{"compound": "methyl-terminated amorphous SiO2 with residual OH (2.8 Si-CH3 and 1.4 OH per nm²), a model of SiOCH", "system": "TaCl5 adsorbed on a full inhibitor layer of (dimethylamino)trimethylsilane (bound by SiMe3(NMe2) + H* → SiC3H9* + C2H7N; 0.7 per nm²), lateral cell area: 1.45 nm²", "method": "rev-vdW-DF2//r2SCAN+rVV10", "remark": "not checked against measurements; one patch of a glass that a learned potential made; the slab may have a lower form", "adsorption energy of the intact molecule, negative when bound [eV]": -0.45}